Simulation summary

perovskite-type CaZrO3, (110) film at -2% biaxial strain, space group Pnma by r2SCAN+rVV10 (remark: not checked against measurements) → average bond length at the Ca sites 2.427 angstrom, shortest Ca–X bond (X = any bonded atom) 2.293 angstrom, CN_eff(Ca) 6.4, largest calcium shift from the ideal position 0.33 angstrom, average bond length at the Zr sites 2.090 angstrom, shortest Zr–X bond (X = any bonded atom) 2.075 angstrom
amorphous InGaZnO4 of low density (5.53 g/cm³), O atom (bonded to 1 In and 2 Ga at 1.84 to 2.32 Å), defect-free, quenched sample 2 by HSE06 on r2SCAN geometries (remark: such values missed their lab check; a learned potential made the glass) → C_Q(¹⁷O) 6.03 MHz
(-121) twin boundary of monoclinic HfO2 by hybrid DFT (HSE06) (remark: from thin grains and few k-points, so it can be tenths of an eV off; the two grains' band edges are offset, which narrows the gap) → computed Eg 5.24 eV, highest occupied level vs. bulk VBM -0.03 eV, lowest unoccupied level with respect to the bulk conduction band bottom -0.32 eV
anatase TiO2 with 1 In for Ti and 1 V for Ti in 8 formula units, lowest arrangement found, stress-free, space group Cmm2, the ideal anatase cell's axes a ≤ b, single domain at 0 K and fixed strain by r2SCAN+rVV10 with PBEsol's Born charges and ε∞ (remark: this method missed its lab check; the cell is polar, so this may be a frozen ferroelectric's response) → isotropic average of the static dielectric tensor 60.1, static dielectric constant ε0 in the a direction 116, b-axis static k value 43.9, total (ionic + electronic) dielectric constant in the c direction 19.9
reaction of adsorbed NH3 with adsorbed O to form adsorbed NH2 and adsorbed OH on the Si-terminated (10-12) facet of NbSi2 by harmonic transition-state theory on rev-vdW-DF2 (remark: this method missed its lab check on barriers; the surface itself rearranges; the barrier may be too low, as DFT didn't follow the whole path) → log10(kf/s⁻¹) at 200 °C, per site at unit coverages 6.3, log10(kf/s⁻¹) at 300 °C, per site at unit coverages 7.3, log10(kf/s⁻¹) at 400 °C, per site at unit coverages 8.0
oxygen vacancy in a TaC(001)/m-HfO2(001)/TaC(001) electrode stack, 2.1 Å from the electrode's outer plane at interface 1, at a site bonded to 2 Hf + 1 Ta, 7.5×10¹³ per cm² by DFT (r2SCAN) (remark: one site in one model; includes another atom's leaving its site) → number of electrons the electrode gains from the defect, from Bader analysis 0.65, minimum distance across the vacancy between its Hf and Ta neighbors 3.16 angstrom
amorphous oxide with a metal composition of In:Ga:Zn = 5:1:6, O atom (bonded to 2 In and 1 Zn; 2.49 Å from the defect) at an O vacancy (charge +2; the missing O was bonded to 3 In; nearest metals In at 2.3 Å, In at 2.5 Å, In at 3.0 Å, In at 3.2 Å and In at 3.3 Å) by DFT (r2SCAN) (remark: such values missed their lab check; a learned potential made the glass; includes a lasting rearrangement of the glass) → C_Q(¹⁷O) 5.26 MHz, asymmetry parameter η of the electric field gradient tensor 0.38
gaseous InCl3(OMe2), name: trichloro(dimethyl ether)indium by ωB97M-V without VV10//ωB97X-D3(BJ) → permanent dipole moment 5.29 D
CH2CHCHCH2/Ru(0001) by rev-vdW-DF2 → shortest C–Ru bond length between adsorbate and surface 2.13 angstrom, longest C-C bond length in the adsorbate 1.46 angstrom
gaseous AsCl2(NCO), name: dichloro(isocyanato)arsine by ωB97M-V without VV10//ωB97X-D3(BJ) → permanent dipole moment 2.04 D
HfCp(NMe2)3 adsorbed on hydroxylated monoclinic ZrO2(-111), with 4.5 bridging OH per nm², coverage 0.75 per nm², reacted: HfC11H24N3 (with H from the surface, on O) by HSE06-D3//r2SCAN+rVV10 (remark: not checked against measurements; other products may be lower) → E_ads for reactive adsorption from the gas phase (negative if exothermic) -2.21 eV
H3PO4-mediated Ti–O bond scission in the TiO2 model cluster Ti(OH)2F-OTi(OH)3 in water, 3 further explicit waters, etchant at 1 mol/L, an alternative to the lowest path found, a path on which the metal first binds the new group by ωB97M-V/C-PCM//B3LYP-D4 (remark: this method missed its lab check; rough, as a constrained structure stands in for a saddle; the metal has fewer neighbors than in many solids, so may react far more easily than its film; the metal may hold too few waters; ωB97M-V's barriers on metals are below measured ones; forms with a further bridge, which can be much lower, were left out) → Gibbs energy of activation at 25 °C taken as the largest increase from the reactants or any preceding minimum 61.5 kJ/mol
the gas-phase reaction GaMe3(OMe2) → GaMe3 + Me2O by a collision-limit estimate on r2SCAN-D4//PBE0-D3(BJ) (remark: not checked against measurements) → maximum possible log10 k∞ at 200 °C, k∞ in s⁻¹ 12.1, maximum possible log10 k∞ at 300 °C, k∞ in s⁻¹ 13.0
Ni(cyclo[CCHCHCHCH]) adsorbed on Ni/Si-terminated NiSi(010) (axes b < a < c) by rev-vdW-DF2 (remark: this method missed its lab check) → formation energy referenced to solid Ni and gas-phase CH4 and H2 4.68 eV
Cu substituting for Ni at the coincidence interface of NiAl(110) with O-terminated α-quartz SiO2(0001), one solute atom per 1.74 nm², matched at 15:8 surface cells, rotated by 30°, SiO2 strained by 2.9% and 0.8% by DFT-PBEsol (remark: the same calculation in r2SCAN missed its lab check; an idealized interface, with no sites tried inside the SiO2; the partner has distorted; the conductor would break within itself first; the fracture surfaces are metastable; the bare oxygen-rich face may have a lower form) → Rice-Wang change in cleavage work per impurity atom (negative when embrittling), impurity left on the NiAl side of the cleaved interface -0.08 eV
fluorinated wz-ZnO(10-10), 11.9 F nm⁻², reaction Zn(NMe3)2* + 2 F* → Zn vacancy + ZnF2(NMe3)2(g) at a top Zn atom (originally bonded to 4 F and 1 O), 1.34 nm² cell by r2SCAN+rVV10 (remark: not checked against measurements; a state may be metastable; the surface is metastable, as it has a lower form) → desorption energy of the volatile etch product 3.19 eV